First-principles data

SCAN run on B₅P₃As₂ (R3m, No. 160), (0001) biaxial strain, ε = +3% finished: volume = 13.1 Å³ per atom
HSE06@PBE run on ZrSi₃O₈ (C2, No. 5), +3% shear, axes [010] and [100] finished: theoretical band gap = 6.91 eV
GGA-PBE run on SnSi₄Ge₅ (R3m, No. 160), (112̄0) biaxial strain, ε = +2% finished: strain normal to the (11-20) plane = -1.026 %
GGA-PBE run on hexagonal close-packed rhenium (remark: doubtful) finished: mean Fermi velocity = 4.979 10⁵ m/s
GGA-PBEsol run on PtSe (P4₂/mmc, No. 131) finished: density of states within about 0.2 eV of the Fermi level = 0.137 states/eV per atom
r²SCAN run on Pd3Al (Pm-3m) (remark: without LO-TO splitting) finished: top optical phonon = 232 cm⁻¹
GGA-PBE run on lithium nickel dioxide (LiNiO₂) (P4/mmm, No. 123), (110) biaxial strain, ε = -0.75% finished: volume = 8.0 Å³ per atom
PBE+D3 run on Si2CO6 (C2) finished: theoretical band gap = 6.50 eV
GGA-PBE run on AuAgHg2 (Fm-3m) (remark: doubtful) finished: mean Fermi velocity = 11.05 10⁵ m/s
PBE+U run on Bi₃Fe₂NiO₉ (C2/m, No. 12) finished: energy of formation = -1.52 eV per atom
GGA-PBE run on ZrTi₂Mo₂N₅ (C2/m, No. 12), (001) biaxial strain, ε = -3% finished: longest distance from Mo to its first shell of neighbours = 2.338 Å, strain normal to the (001) plane = 2.277 %
r²SCAN run on GeSb₂Se₄ (R3̄m, No. 166), (0001) biaxial strain, ε = +1.5% finished: density of states within about 0.2 eV of the Fermi level = 0.302 states/eV per atom
PBEsol+D3 run on GaAlP₂ (Cm, No. 8), +2.4% strain applied along the [010] axis finished: mean electron mass = 0.33 electron masses
MACE-MPA-0 (machine-learned potential) run on KNaH2O2 (Pm) finished: bulk modulus = 11 GPa
PET-MAD-S 1.6 (machine-learned potential) run on stannite Cu2HgSnSe4 (I-42m), +1.5% shear strain between [100] and [001] finished: energy relative to the unstrained cell = 0.381 meV/atom, shear stress = 0.376 GPa
HSE06 run on tungsten(IV) sulfide (WS₂), free-standing 2D crystal, in-plane strain: +1.5%, biaxial finished: electron affinity = 3.85 eV